We ran r2SCAN+rVV10 on Ga4SnSb2Se (I-4) and found that its shear modulus is 31 GPa and its Young's modulus is 78 GPa.

We ran r2SCAN on YMo2Co10 (Immm) and found that its shear modulus is 73 GPa and its Young's modulus is 192 GPa.